r²SCAN predicts that Ti₆Rh₅Pt (space group Immm, orthorhombic) has a states at the Fermi level of 0.91 per eV per atom.

r²SCAN gives Sc3IrGe3 (space group Pnma) a states at the Fermi level of 0.45 per eV per atom.

r²SCAN predicts that Pt₂ZnIn₂ (space group Immm, orthorhombic) has a states at the Fermi level of 0.30 per eV per atom.

r²SCAN gives Zr₃Pd₂Cu (space group P4/mmm, tetragonal) a states at the Fermi level of 1.05 per eV per atom.

r²SCAN gives Zr₄Co₄Si₇ (space group I4/mmm, tetragonal) a states at the Fermi level of 0.37 per eV per atom.

r²SCAN predicts that La₃CoNi (space group C2/m, monoclinic) has a states at the Fermi level of 0.84 per eV per atom.

r²SCAN predicts that K2Br3F6 (space group C2/c) has a states at the Fermi level of 0.18 per eV per atom.

r²SCAN gives TiMn₆Ge₆ (space group P6/mmm, hexagonal) a states at the Fermi level of 0.30 per eV per atom.